{"formula": "(110)-oriented silicon with hydrogen surface termination outside the reaction site", "case": "band of the antisymmetric deformation of SiH3 bonded to Si (2 modes per cell) at the reacting site after the step Si2H6(g) → Si2H5* + H* (at two bonded surface atoms (bare Si and bare Si)), 1.3 nm² cell", "xc": "rev-vdW-DF2", "remark": "not checked against measurements; the product may have lower forms", "IR band intensity per simulation cell (electric field along the surface normal) [km/mol]": 48}
{"formula": "low-cristobalite SiO2(101) (single-silanol coverage: 4.9 nm⁻²)", "case": "band of the O-H stretch of OH bonded to Si (the lower in wavenumber of 2 such; one mode per cell) at the reacting site after the step O-H* + SiH2I2 → O-SiH2I* + HI, 1.6 nm² cell", "xc": "DFT-PBEsol", "remark": "not checked against measurements; the product may have lower forms", "IR band intensity per simulation cell (electric field along the surface normal) [km/mol]": 180}
{"formula": "β-Si3N4(0001) with 6.0 NH2 and 6.0 NH per nm²", "case": "band of the scissor of NH2 bonded to Si (2 modes per cell) at the reacting site before the step N-H* + SiMe2(NMe2)2 → N-SiMe2(NMe2)* + HNMe2, 1.5 nm² cell", "xc": "rev-vdW-DF2", "remark": "not checked against measurements", "IR band intensity per simulation cell (electric field along the surface normal) [km/mol]": 57}
{"formula": "HfO2(-111) (monoclinic, hydroxylated, terminal OH 2.3/nm², bridging OH 2.3/nm²)", "case": "band of the symmetric C-H stretch of CH3 bonded to N (2 modes per cell) at the reacting site after the step O-H* + SiMe2(NMe2)2 → O-SiMe2(NMe2)* + HNMe2, 1.3 nm² cell", "xc": "DFT-PBEsol", "remark": "not checked against measurements; the product may have lower forms; rough, from few k-points", "IR intensity per cell summed over both in-plane directions [km/mol]": 18}
{"formula": "hydroxylated (0001) surface of α-Al2O3 at OH coverages of 5.1 nm⁻² (terminal) and 5.1 nm⁻² (bridging)", "case": "band of the O-H stretch of OH bonded to three Al (7 modes per cell), 1.4 nm² cell", "xc": "DFT-PBEsol", "remark": "not checked against measurements", "IR band intensity per simulation cell (electric field along the surface normal) [km/mol]": 150}